DFT results

PBEsol gives In2Ti6N (10-10) (space group P-3m1, #164) (15.3 Å thick) an electronic density of states near the Fermi level (within about 0.2 eV) of 1.354 states/eV per atom.
r2SCAN gives Nb3Ti3GeSi2 (10-10) (space group P-62m, #189) (11.8 Å thick) an electronic density of states near the Fermi level (within about 0.2 eV) of 0.812 states/eV per atom.